[DFT-PBEsol] ZrOsGa (P-62m): ΔHf = -0.55 eV per atom
[DFT (LDA)] MgSbSe2Br (No. 12) (remark: doubtful: it includes the strain energy of another functional's geometry): ΔHf = -0.90 eV per atom
[SevenNet-0 (machine-learned potential)] Ta6AgSn (No. 200): ΔHf = 0.07 eV per atom
[DFT-r2SCAN] In5P4Sb (Imm2): ΔHf = -0.32 eV per atom
[rSCAN] K2HfNbO6 (No. 225) (remark: doubtful: it includes the strain energy of another functional's geometry): ΔHf = -2.83 eV per atom
[DFT (LDA)] In5P2Bi3 (No. 119) (remark: doubtful: it includes the strain energy of another functional's geometry): ΔHf = -0.01 eV per atom
[MACE-MPA-0 (machine-learned potential)] Ag2ZnCd (I-4m2): ΔHf = -0.04 eV per atom
[PBEsol+D3] K2SrSiO4 (I-42m): ΔHf = -2.51 eV per atom